Computed values

orthorhombic HfSnO₄ (Cmmm), temperature: 300, grain: 20, mass of: Sn, mass: 178.5; Boltzmann equation in PET-MAD, on a structure that the potential relaxed and DFT didn't, with Sn's mass set to 178.5; orientationally averaged κ_ph at T = 300 K from the BTE with a machine-learned force field and an artificial mass for one element: 32.51 W/(m·K); κ_L along the highest-κ_L direction with one element's mass modified (BTE, MLIP, 300 K): 43.72 W/(m·K); lattice thermal conductivity along the least conductive direction at 300 K (BTE, machine-learned potential, atomic mass of one element changed): 26.67 W/(m·K); κ_L,max/κ_L,min at 300 K with the mass of one element altered (MLIP, BTE): 1.64; average isotopically pure lattice thermal conductivity at 300 K (BTE, machine-learning potential, atomic mass of one element changed): 33.51 W/(m·K); phonon ⟨Γ/ω⟩ at 300 K (MLIP, BTE, modified mass for one element): 1.04 %
monoclinic Ba₂Sr₂AsPH₂(1 1 -1) surface (P2₁); r2SCAN+rVV10; E_surf: 0.6 J m-2
trigonal Ni₁₁O₁₂ (P-3m1); r2SCAN; shear modulus G: 82 GPa; elastic modulus: 218 GPa
rhombohedral Sr₂Cu₃Zn₈Al₆ (R-3m); phonons alone in r2SCAN, at 300 K; electron λ_mfp (300 K, r2SCAN): 12.6 nm
fluorite-type PtSn₂; r2SCAN; volumetric mass density: 10.54 g/cm³; ΔE vs. competing phases: -10 meV per atom; cohesive energy per atom: 4.47 eV per atom; total density of states (TDOS) at E_F: 0.30 per eV per atom
orthorhombic Mg₂SnN (Pbcm); r2SCAN; theoretical bandgap: 0.0 eV
monoclinic Sr₃MoO₆ (P2₁/c); r2SCAN; enthalpy of formation: -2.9 eV per atom
rhombohedral Sn₄As(01-15) surface (R-3m); r2SCAN; workfunction: 4.2 eV
tetragonal Zr₂N(3 1 0) surface (P4₂/mnm); PBEsol; E_surf: 2.3 J m-2
trigonal Y₂GaSiI₂ (P3m1); r2SCAN; bandwidth of hyperbolic dispersion: 0.43 eV; chroma √(a*² + b*²): 9; L* value: 63; colour coordinate a*: -6; colour coordinate b*: -7; minimum ħω_p over polarizations: 0.30 eV
monoclinic Ag₄HgP₁₂ (P2₁/c); r2SCAN; bulk modulus B_0: 64 GPa
GeVO3 (R-3); r2SCAN+U; shear modulus G: 105 GPa; elastic modulus: 270 GPa